Calculated properties

compound & space group & system & theory & remark & log10 of the iodine solubility (atoms per host atom) at 100 °C & log10 of the iodine solubility (atoms per host atom) at 400 °C & log10 of the iodine solubility (atoms per host atom) at 800 °C \\
\hline
rhodium metal & Fm$\bar{3}$m & bound vacancy–iodine pair, exposed to I2 gas at 1 bar, equilibrium vacancy population, compound formation suppressed & r2SCAN+rVV10 on rescaled r2SCAN geometries & not checked against measurements & -35.4 & -21.7 & -15.2 \\